bare Cu(111) surface, dichlorobis(cyclopentadienyl)hafnium adsorbed on a full inhibitor layer of acetylacetone (enol) (bound by Hacac → C5H7O2* + ½ H2; 2.7 per nm²), less one molecule per cell,, 1.48 nm² cell
functional: r²SCAN+rVV10
remark: the inhibitors move aside, over an unknown barrier
shortest distance from the molecule's Cl to the surface's Cu: 3.23 Å
height of the precursor's Hf above the undisturbed layer's top heavy atom: 1.0 Å
net Bader charge of the adsorbed molecule: -0.09 e